First-principles data

We ran PBEsol on Na$_2$SrV$_4$O$_{12}$ in #125 and found that its energy of formation is -2.52 eV per atom.
When a neutral Al vacancy in Al2Au in I4/mcm (24-atom cell, Au-rich) is calculated with PET-OMAD-S (machine-learned potential), the defect formation energy is 0.51 eV.